{"formula": "InGaZnO4 (amorphous, quench rate = 3 K/ps)", "case": "hydroxyl's O at interstitial H (charge +1)", "xc": "r²SCAN with half a core hole", "remark": "such values missed their lab check; a learned potential made the glass; some sites include a lasting rearrangement of the glass", "average defect-induced shift in the absorption onset of the O K edge, same atom with and without the defect, for the 3 absorbing sites bonded to 2 In [eV]": 1.94, "O K-edge XAS onset shift vs. the same atom without the defect (mean of the 5 sites with 2 In and 1 Zn nearest neighbors) [eV]": 2.05, "O K-edge XAS onset shift vs. the same atom without the defect (mean of the 4 sites with 1 In and 1 Ga nearest neighbors) [eV]": 1.97, "averaged shift in the absorption threshold energy of the O K edge relative to the same atom without the defect, 3 sites bonded to 1 In, 1 Ga and 1 Zn [eV]": 1.73, "O K-edge XAS onset shift vs. the same atom without the defect (mean of the 3 sites with 1 In and 1 Zn nearest neighbors) [eV]": 1.52, "O K-edge XAS onset shift vs. the same atom without the defect (mean of the 4 sites with 1 In and 2 Zn nearest neighbors) [eV]": 1.97}
{"formula": "diamond(111) that is otherwise H-covered", "case": "reaction NH2* → NH* + H* (decomposition of an adsorbed fragment; the group's H moves to a surface C atom that is two bonds from its site) at two neighbouring top atoms (C-NH2 and bare C), 0.88 nm² cell", "xc": "r²SCAN+rVV10", "zero-point vibrational energy correction to the activation barrier [eV]": -0.16, "zero-point correction to the reaction energy [eV]": -0.06}
{"formula": "uncovered RuAl(110) substrate", "case": "recoil ejection of Ru from the surface, kick along the outward normal to the Ru atom, which has 4 Ru-Ru and 6 Ru-Al bonds to the surface and is outermost, 1.00 nm² cell at 0 K", "xc": "r²SCAN", "mean length of its Ru–Ru bonds with the surface prior to the kick [Å]": 2.98, "average Ru-Al bond length to the surface before the kick [Å]": 2.58, "net Bader charge of the kicked ruthenium atom prior to recoil [e]": -1.75, "pre-recoil average Bader net charge of the aluminum atoms bonded to it [e]": 1.78, "pre-recoil average Bader net charge of the ruthenium atoms bonded to it [e]": -1.85}
{"formula": "zero-bias junction of w-Al0.67Sc0.33N(0001) with Ta-terminated TaN(111) on both sides", "case": "8 cation planes thick, ordered alloy with zigzag chains of the rarer cation, rock-salt TaN strained to fit the film, abrupt single-domain model, polarized from bottom to top, with one N moved from the film's outermost layer into the electrode at the bottom interface, one per 55 Å², neutral cell", "xc": "PBEsol on r²SCAN+rVV10 geometries", "remark": "not checked against measurements; the electrode is strained by up to 5.4%; an electrode reconstructed", "energy to remove that N from the film and insert it into the electrode [eV]": 1.05}
{"formula": "a-InZnO (In:Zn = 1:5)", "case": "O atom (bonded to 4 Zn; 3.29 Å from the defect) at interstitial H (charge +1; as a hydroxyl; nearest metals Zn at 2.3 Å, Zn at 2.3 Å, Zn at 2.6 Å, Zn at 2.6 Å and Zn at 2.7 Å)", "xc": "HSE06 on r²SCAN geometries", "remark": "such values missed their lab check; a learned potential made the glass", "¹⁷O quadrupolar coupling constant C_Q [MHz]": 4.32}
{"formula": "pristine (100) face of TiN", "case": "ordered monolayer of the phosphonic acid C18H39O3P (R-PO(OH)2 → RPO3H* + ½ H2, R = octadecyl), 4.48 molecules per nm², 2 per cell", "xc": "BEEF-vdW on rev-vdW-DF2 geometries", "remark": "not checked against measurements", "energy of reaction per attached molecule starting from the unfunctionalised substrate and the gas (negative if downhill) [eV]": -3.76, "surface work function prior to functionalisation [eV]": 3.14}
{"formula": "the aqueous oxidation of the Si-Si bond of SiF3-SiH3 (a cluster model of silicon) by ClO⁻", "case": "3 further explicit waters, etchant at 1 mol/L, multistep oxidation", "xc": "B3LYP-D4/C-PCM", "remark": "this method missed its lab check; only the oxidant's O transfer was searched, and its Cl transfer may be much faster", "ΔG at 25 °C from the lower to the upper of the two points defining the ωB97M-V barrier [kJ/mol]": 58.1}
{"formula": "the aqueous reaction H2O2 + Sc(OH)2(NHScCl2(H2O))(H2O) → ScCl2(OOH)(H2O) + Sc(OH)2(NH2)(H2O)", "case": "undissociated molecules at 1 mol/L in pure water, no explicit solvent", "xc": "r²SCAN-D4/SMD//B3LYP-D4", "remark": "checked against only a few measurements", "Gibbs free energy of reaction at 25 °C [kJ/mol]": -67.0}
{"formula": "nitrided SiO2 on the polar faces of 4H-SiC", "case": "C atom (bonded to 1 H at 1.09 Å and 3 Si at 1.98 to 2.02 Å; 4.5 Å from the defect's centre; 0.5 Å into the amorphous SiO2 from the interface at the Si face (0001) of 4H-SiC) at an O vacancy with added 2 H (charge 0; 1.3 Å into the amorphous SiO2 from the interface at the Si face (0001) of 4H-SiC) in a stack", "xc": "r²SCAN ΔSCF on HSE06 geometries", "remark": "atoms' shifts narrowly missed their lab check; one small model of the interface", "C 1s chemical shift relative to the same atom in the absence of the defect [eV]": 0.01}
{"formula": "HfSiO4", "sg": "I41/amd", "case": "B on Si's site next to interstitial H, charge -1, spin 1/2, about C1 symmetry, nucleus: Hf with 8 O at 2.10 to 2.35 Å, 3.41 Å from the atom with the most spin", "xc": "PBEsol on HSE06 geometries", "remark": "this charge is never the stable one", "Voronoi atomic spin population ρ [electrons]": 0.022}
{"formula": "adsorbed SiHCl3 on Si-terminated Mo3Si(110) carrying 8.9 pre-adsorbed Cl per nm²", "case": "1.35 nm² cell", "xc": "r²SCAN+rVV10//rev-vdW-DF2", "remark": "the same calculation in rev-vdW-DF2 missed its lab check on clean surfaces; it binds differently on the clean surface", "coverage-induced change in adsorption energy from the clean surface (positive if weaker) [eV]": 0.11}
{"formula": "bare Ir(111) surface", "case": "surface Ir atom (bonded to H and 9 Ir; level with the adsorbate-free surface's top heavy atom; one of 2 alike) beside the adsorbed product of the step NMe2* → MeN=CH2* + H* (earlier: NMe2 is adsorbed alone), coverage 0.98 per nm²", "xc": "r²SCAN on r²SCAN+rVV10 geometries", "remark": "the product may have lower forms", "ground-state Bader charge of Ir [e]": -0.03, "net Bader charge of the core-ionized iridium atom, core-hole charge included [e]": -0.19, "full span of initial-state Ir 4f7/2 XPS shifts within the set of like atoms (highest − lowest) [eV]": 0.09}
{"formula": "interstitial O near the interface of SiO2 on the polar faces of Al0.25Ga0.75N", "case": "5.7 Å into the amorphous SiO2 from interface 2, the N face, (000-1), of Al0.25Ga0.75N against SiO2, bonded to 1 O + 1 Si at charge +1, bonded to 1 Ga + 1 Si at charge -2", "xc": "HSE", "remark": "one site in one model; this method missed its lab check", "A_iso(17O) of the atom with the highest spin population, q = +1 [MHz]": -50.5}
{"formula": "Ga3AlP4", "sg": "P-43m, cubic", "case": "N interstitial, an ordered alloy", "xc": "r²SCAN", "remark": "this charge state isn't settled", "N–P nearest-neighbour bond length for charge +1 [Å]": 1.60}
{"formula": "Ta at the Σ7 (321)[-111] symmetric tilt grain boundary in fcc Cu", "case": "one solute atom per 0.96 nm²", "xc": "RPBE", "remark": "the same calculation in r2SCAN missed its lab check", "minimum segregation energy over all sites, relative to a substitutional site in bulk Cu (negative if bound) [eV]": -0.59}
{"formula": "an O vacancy near the interface of amorphous ZrO2 on amorphous SiO2", "case": "4.7 Å into the amorphous ZrO2 from interface 2, at a site bonded to 2 Zr", "xc": "HISS", "remark": "one site in one model; the glass itself may hold the carrier; includes a wider rearrangement of the stack; not converged with the cell's size; an unsure charge correction; a lower structure may be missing; the same calculation in HSE06 missed its lab check", "E_t − E_v (+2/0), a-ZrO2 [eV]": 5.01}
{"formula": "Co(CO)4* → Co(CO)3* + CO* on the (110) face of CoAl, Al/Co-terminated, with 4.4 CH3 nm⁻² preadsorbed", "case": "0.91 nm² cell", "xc": "RPBE//rev-vdW-DF2", "remark": "the layer rearranges into a higher form than its reference, and a lower one may exist; no saddle, and the path may rise further", "E_a,app along the proposed path (gas-phase reactant as reference) [eV]": -1.66}
{"formula": "cubic calcium fluoride", "case": "Au interstitial, in the lowest form on its migration path", "xc": "GGA-PBEsol", "remark": "not checked against measurements", "V_rel (q = +1, E_F = VBM) [Å³]": 20.8, "V_rel (q = +1, E_F = CBM) [Å³]": 31.6}
{"formula": "reaction Ti(N(CH3)2)3(Cp)* → Ti(N(CH3)2)3* + (Cp)* on Si-terminated C49-TiSi2(021) (axes a < c < b)", "xc": "harmonic transition-state theory on RPBE//rev-vdW-DF2", "remark": "only an estimate, as no saddle converged; the reactant is unbound in this method, so this means little", "200 °C forward rate constant, log10(k/s⁻¹)": 0.3, "300 °C forward rate constant, log10(k/s⁻¹)": 2.6, "400 °C forward rate constant, log10(k/s⁻¹)": 4.1}
{"formula": "3C-silicon carbide", "sg": "F-43m, cubic", "case": "native Si interstitial, 3C polytype, charge +2, spin 1, about C3v symmetry, nucleus: Si with 4 C at 1.83 Å and 6 Si at 2.38 to 2.40 Å, part of the defect and with the most spin", "xc": "DD-PBE0 on HSE06 geometries", "remark": "the ground state is unsure; the cell is far too small for this state; the isotropic part lacks core polarization", "isotropic HFCC of ²⁹Si [MHz]": -1.95, "²⁹Si anisotropic hyperfine parameter b (with A∥ = a + 2b) [MHz]": 1.05}
{"formula": "unsupported 6-cation-layer (001) slab cleaved from ferroelectric o-Hf0.5Zr0.5O2 (Pca21)", "case": "polar axis c, Hf and Zr in alternate planes, with 1 H2O taken up on each face per 26 Å² cell, faces named by its polarization as cut", "xc": "r²SCAN+rVV10", "remark": "not checked against measurements; the film left that phase as it relaxed, and what it became depends on the search", "excess stress per surface transverse to the 5.04 Å cell edge (positive values tensile) [N/m]": 3.11, "magnitude of the excess shear force per unit length per face along the 5.04 Å cell edge [N/m]": 0.90}
{"formula": "amorphous In-Ga-Zn oxide (In:Ga:Zn = 1:2:1)", "case": "O atom (bonded to 1 In and 2 Ga; 3.76 Å from the defect) at interstitial H (charge +1; as a hydroxyl; nearest metals Ga at 2.4 Å, Ga at 2.5 Å, Zn at 2.9 Å, In at 3.1 Å and Ga at 3.2 Å)", "xc": "LAK on r²SCAN geometries", "remark": "such values missed their lab check; a learned potential made the glass", "¹⁷O quadrupolar coupling constant C_Q [MHz]": 5.10}
{"formula": "dimerized Ge(100) (2×1) fully covered by OH/H pairs, one per dimer, with the OH groups in line along one side of the row", "case": "Ti atom (in Cl3Ti; bonded to 3 Cl, and to O of the surface) of the adsorbed product of the step O-H* + TiCl4 → O-TiCl3* + HCl, coverage 0.78 per nm²", "xc": "r²SCAN on r²SCAN+rVV10 geometries", "remark": "the product may have lower forms", "ground-state Bader charge of Ti [e]": 2.05}
{"formula": "near-interfacial V_O defect with one F atom added, a-ZrO2 on a-Al2O3", "case": "0.1 Å into the amorphous Al2O3 from interface 1", "xc": "HSE", "remark": "one site in one model; this method missed its lab check", "A_iso(91Zr) of the atom with the highest spin population, q = 0 [MHz]": 62.5}